rhombohedral BaNiPdZn (112̄0) surface (space group R3m, No. 160), 6.5 Å thick layer by r2SCAN+rVV10 → work function 3.2 eV
trigonal BiCsHIn (112̄0) surface (space group P3m1, No. 156), 9.5 Å thick layer by HSE06 → electron affinity 2.4 eV
tetragonal Cs₂H₄Ni (100) surface (space group I4/mmm, No. 139), 6.1 Å thick layer by HSEsol → ionization energy 4.0 eV
tetragonal CrMo₄Ta₃ (110) surface (space group P4/mmm, No. 123), 8.9 Å thick layer by HSE06 → calculated band gap 0.0 eV
HfTiCo2Cu2Al2 (space group P-4m2) by r2SCAN → lattice constant a 4.216 Å, lattice constant c 6.011 Å
Cs2NbClI5 (space group I4mm), neutral Cl vacancy, 36-atom cell by r2SCAN → density of states within about 0.4 eV of the Fermi level 0.823 states/eV per atom
Rb2NaAlH6 (space group Fm-3m), neutral H interstitial, 40-atom cell by HSE06 → calculated widest gap near the Fermi level 1.958 eV, calculated gap between filled and empty levels 0.685 eV, net spin moment of the cell 1 μB, largest spin moment on one atom 0.060 μB
monoclinic La₅O₁₂Ti₂ (space group C2/m, No. 12), neutral V_{Ti} defect, 38-site supercell by r2SCAN+SOC → density of states within about 0.4 eV of the Fermi level 1.012 states/eV per atom
SiGe (space group Pnnm), Sb substituting for Ge, 1 in 16 by LAK (remark: doubtful: it includes the strain energy of another functional's geometry) → substitution energy 1.3 eV
FeRhTa₄, film with its surfaces parallel to the (101) planes, approx. thickness 8 Å, Mn instead of the outermost Fe by PBEsol → mean distance to the nearest neighbour 2.486 Å, height between the outermost atoms 6.295 Å, distance from a replaced site to the nearest atom of the rest of the film 2.336 Å
tetragonal GaPd₁₄V (space group P4/mmm, No. 123), neutral Vac_{Pd} defect (site 2 of 5), supercell size: 32 atoms, reference: pure elements by MACE-MPA-0 (machine-learned potential) → defect formation energy 1.1 eV
orthorhombic Al₂BInP₄ (space group Amm2, No. 38) by SevenNet-l3i5 (machine-learned potential) → shear modulus (Hill average) 39.62 GPa, Young's modulus (Hill average) 99.33 GPa, Poisson's ratio (Hill average) 0.254, Vickers hardness (empirical estimate) 5.982 GPa, longitudinal speed of sound in a polycrystal 6.055 km/s, transverse speed of sound in a polycrystal 3.479 km/s
Pt7Cu2 (space group P-31m) by TM → density of states within about 0.4 eV of the Fermi level 1.084 states/eV per atom
YNi3 (space group C2/m), Lu substituting for Y (16-fold site), 1 in 9 by r2SCAN (remark: doubtful: two programs disagree under PBEsol) → net spin moment of the cell 5.835 μB
tetragonal In₄Ti₅ (110) surface (space group I4/mmm, No. 139), 21.4 Å thick layer by PBEsol → work function 4.5 eV
alpha-Cr by HSEsol → density of states within about 0.4 eV of the Fermi level 0.442 states/eV per atom
orthorhombic Co₂LaPt₃ (space group Cmmm, No. 65) by r2SCAN → volume 17 Å³/atom
tetragonal AgInS₄Zn₂ (space group I4̄2m, No. 121), Sb_{Zn} defect, 1/10 substitution by r2SCAN → net spin moment of the cell 1 μB, largest spin moment on one atom 0.319 μB
orthorhombic Ca₂O₄Sn (space group Pbam, No. 55), As_{Sn} defect, 1/4 substitution by PET-OMat-S (machine-learned potential) → substitution energy 2.4 eV
rhombohedral AcBrFI (space group R3m, No. 160), two-dimensional (2D) nanosheet, 1-layer-thick film by rVV10 → mean electron mass 0.53 m_e
cubic Ag₃NaSe₄Zr (space group P4̄3m, No. 215) by HSE06 → calculated band gap 2.1 eV
monoclinic ordered AlAs₀.₇₅Sb₀.₂₅ (space group Cm, No. 8) by OFR2 (remark: doubtful: it includes the strain energy of another functional's geometry) → energy of formation -0.4 eV/atom
TiMo3S4Se2Te2 (space group Cm) by rVV10 → energy of formation -0.7 eV/atom
triclinic Au₃La₃Zn₈ (space group P1̄, No. 2), neutral Auᵢ defect, 28-site supercell by HSE06 → density of states within about 0.4 eV of the Fermi level 0.397 states/eV per atom
Sc3NiZn2 (space group Cmmm) by PBEsol (remark: without LO-TO splitting) → top optical phonon 257 cm-1
In2Ga3As4Sb (space group I-4m2), neutral Sb-on-Ga antisite (site 2 of 2), 30-atom cell, from the pure elements by LDA (remark: doubtful: it includes the strain energy of another functional's geometry) → defect formation energy 2.0 eV
hexagonal As₂IrSc₆ (101̄0) surface (space group P6̄2m, No. 189), 12.6 Å thick layer by r2SCAN → work function 3.1 eV
rhombohedral Bi₂GeS₄ (space group R3̄m, No. 166), two-dimensional (2D) nanosheet, 2-layer stack by HLE17 → ionization energy 7.6 eV
tetragonal CoF₄Rb₂ (001) surface (space group I4/mmm, No. 139), 13.7 Å thick layer by r2SCAN → net moment 0.4 μB/atom
hexagonal KTe (112̄0) surface (space group P6₃/mmc, No. 194), 5.6 Å thick layer by r2SCAN → surface energy 0.2 J/m2
Ba3Fe2ZnO9 (space group P-3m1) by HSE06 → calculated band gap 0.0 eV
hexagonal Ge₃Zr₅ (space group P6₃/mcm, No. 193), Ta_{Zr} defect (15-fold site), 1/20 substitution by r2SCAN → lattice constant a 8.067 Å, lattice constant c 5.600 Å, mean distance from the doped site to its 15 nearest neighbours 3.223 Å, change in volume per atom -0.901 %